Simulation summary

* TiN(100) (clean surface), reaction MoF6 → MoF5* + F* at a full inhibitor layer of 3-hexyne (bound by hexyne → C6H9* + ½ H2; 2.8 per nm²), 1.78 nm² cell, gas at 10 Pa: transition-state theory on r2SCAN+rVV10 (remark: not checked against measurements; its electronic state is in doubt; no saddle was found; the product can fall back, so it assumes a further step that takes 1 s; the products lie above the transition state; with estimated vibrations) log10 of the net turnover frequency in s⁻¹ at 250 °C, neglecting competing reactions -2.9, log10 of the net turnover frequency in s⁻¹ at 400 °C, neglecting competing reactions -2.3, log10 of the net turnover frequency in s⁻¹ at 550 °C, neglecting competing reactions -1.9
* clean copper (111) surface, reaction [CH3O3S]* + HfCl4 → Cl* + [CH3O3S]HfCl3* at a full inhibitor layer of methanesulfonic acid (bound by MeSO3H → CH3SO3* + ½ H2; 5.4 per nm²), 1.48 nm² cell, gas at 10 Pa: transition-state theory on rev-vdW-DF2//r2SCAN+rVV10 (remark: not checked against measurements; the reference layer relaxed to a lower form; with estimated vibrations) log10 of the net turnover frequency in s⁻¹ at 150 °C, neglecting competing reactions -5.7, log10 of the net turnover frequency in s⁻¹ at 250 °C, neglecting competing reactions -4.5, log10 of the net turnover frequency in s⁻¹ at 350 °C, neglecting competing reactions -3.6